formula; space group; system; theory; result
tetragonal Sr3Ga2O6; I4/mmm; -; r2SCAN for the defects, against the other code's G0W0 band edges; "Fermi-level limit for hole doping measured upward from the one-shot GW valence band top 1.36 eV; E_CBM(G0W0) − EF at the n-type doping limit -0.04 eV"
rhombohedral Mn2FeTaO6; R3; -; r2SCAN+U; formation enthalpy -2.37 eV per atom
tetragonal MgIn2Te4; I-4; -; hybrid DFT (HSE06); "calculated lowest direct bandgap 2.01 eV; calculated Eg^SOC 1.71 eV"
tetragonal Y7Sn3C2; I4/mmm; -; r2SCAN+rVV10; magnetic moment per atom 0.00 μB/atom
monoclinic TiTaN; P2/m; -; DFT (r2SCAN); bulk modulus K 252 GPa
orthorhombic NiSnS; Pca21; -; r2SCAN+rVV10; "density ρ 6.89 g cm⁻³; energy relative to competing phases 6 meV atom⁻¹; cohesive energy of the solid 4.27 eV per atom; density of states at the Fermi energy 0.10 per eV per atom"
tetragonal Y2PSe; I41/amd; -; DFT (r2SCAN); formation enthalpy -2.03 eV per atom
trigonal AlGeO3; P-31m; V_O⁰, O-rich; hybrid DFT (HSE06); formation enthalpy 4.60 eV
stannite-type Ag2ZnSnS4; -; -; DFT (r2SCAN); γ_(001) for the most stable termination 0.376 J/m^2
tetragonal LiLa20Ag3S32; I-4; -; r2SCANh; magnetic moment per atom 0.00 μB/atom
Sc6O5; C2/m; -; r2SCAN+rVV10; "elongation of the Wulff shape 1.02; ECS flatness 1.001; fractional area of the dominant set of symmetry-equivalent faces on the Wulff polyhedron 43 %; mean surface energy of the equilibrium morphology 1.37 J/m^2; formation energy of a 5-nanometer particle -2.779 eV per atom; Wulff crystal sphericity 0.89"
Y3Sc2Ga3O12; Ia-3d; gap: HSE06, wavelength: 589, thickness: 500; DFT (r2SCAN); calculated EP at the smallest direct gap 4.25 eV